Formula & Symmetry & Case & Functional & Result \\
\hline
AlPt5P & P4/mmm & - & TM & electronic DOS in a window of about ±0.2 eV centered on the Fermi energy 0.141 states/eV per atom \\
KAlSi & P63/mmc & - & vdW-DF & calculated minimum direct band gap 0.854 eV \\
AlPS2TeSe & P1 & 2 + 2 superlattice & GGA-PBEsol & heat of formation -0.37 eV per atom \\
ZrV5Au2 & P-4m2 & - & r²SCAN+D3(BJ) & electronic DOS in a window of about ±0.4 eV centered on the Fermi energy 1.225 states/eV per atom; excess enthalpy over a mechanical mixture of Pm-3n V3Au and Pm-3n Zr3Au 75.20 meV per atom \\